Calculated properties

A neutral Ga antisite on the Au site in GaAu2Y3 (P4/mmm) (cell size N_atoms = 24) was studied in GGA-PBEsol, where its density of states within about 0.4 eV of the Fermi energy equals 0.679 states/eV per atom.